- Zr₂TaWC₃N [P3m1]: r²SCAN (remark: with spin-orbit coupling) signed distance to the hull of all other phases (positive above) 83 meV/atom
- SrBiNiTaO₆ [R3]: HSE06 (remark: with spin-orbit coupling) signed distance to the hull of all other phases (positive above) 61 meV/atom